DFT results

r2SCAN+rVV10 gives I4/mmm Pt$_2$Si(101)/Cmcm YSi(111), fit 2 a work of interfacial separation of 2.92 J/m², a minimum interfacial distance of 2.31 angstrom and a V$_{CPD}$ of 1.22 eV.
r2SCAN+rVV10 predicts that P6/mmm SrAg$_5$(11$\bar{2}$1)/P6$_3$/mmc Ru(0001), fit 3 has a work of interfacial separation of 2.65 J/m², a minimum interfacial distance of 2.68 angstrom and a V$_{CPD}$ of -1.42 eV.